formula & system & theory & remark & result \\
\hline
Si(001)-(2×1):H at an in-plane strain of −1.5% & reaction H* + H* → H2(g) (recombinative desorption) at the two atoms of one dimer (Si-H and Si-H), 2.29 nm² slab cell & HSE06-D3(BJ)//r2SCAN+rVV10 & not checked against measurements & E$_{rxn}$ to fully separated products 2.20 eV; pre-desorption reaction energy (to adsorbed products) 2.12 eV; ΔE$_{des}$ of the gaseous product 0.09 eV \\
diffusion of the Si self-interstitial along the coincidence interface of Si-terminated NiSi2(111) with Si-terminated 3C-SiC(111) & matched at 9:13 surface cells, rotated by 13.9°, SiC strained by 2.9% and 2.9% & RPBE & the same calculation in r2SCAN missed its lab check; an idealized interface; a path might leave an antisite behind & E$_m$ along [$\bar{1}$01] 1.61 eV; E$_m$ along [1$\bar{2}$1] 1.61 eV \\
a-In–Ga–Zn–O with cation ratio In:Ga:Zn = 1:2:1 & O atom (neighbours Ga at 1.80 Å (which has 3 O), In at 2.15 Å (5 O), In at 2.25 Å (6 O); 2.72 Å from the defect) at an O vacancy holding one H (charge 0; as H on metal; the missing O was bonded to 1 In, 1 Ga and 1 Zn; nearest metals In at 2.0 Å, Zn at 2.1 Å, Ga at 2.5 Å, Ga at 3.2 Å and Zn at 3.5 Å) & HSE06 on r2SCAN geometries & not checked against measurements; a learned potential made the glass; this form is never the stable one in HSE06 & isotropic component of the ¹⁷O hyperfine tensor -44.0 MHz; ¹⁷O hyperfine coupling A$_{xx}$ (smallest-magnitude principal value) -28.4 MHz; ¹⁷O hyperfine coupling A$_{yy}$ (intermediate-magnitude principal value) -28.9 MHz; ¹⁷O hyperfine tensor eigenvalue of greatest magnitude -74.6 MHz \\
gaseous HfCl3(NHtBu) & name: (tert-butylamido)trichlorohafnium & ωB97M-V//ωB97X-D3(BJ) & - & E(cation, optimized) − E(cation, neutral geometry) -0.54 eV; energy of the relaxed anion relative to the anion at the neutral geometry -0.54 eV \\